DFT results

monoclinic Zr6CN3 (C2) was studied in DFT-r2SCAN, where its near-Fermi-level density of states (DOS, window half-width ≈ 0.4 eV) equals 0.371 states/eV per atom, its G_H equals 118.2 GPa, its Hill-averaged Young's modulus equals 291.8 GPa, its ΔE_mix vs. Immm Zr3N2 and Immm Zr3C2 equals -19.97 meV per atom, its isotropic Poisson ratio (VRH) equals 0.235 and its v_L (polycrystal) equals 7.141 km s⁻¹.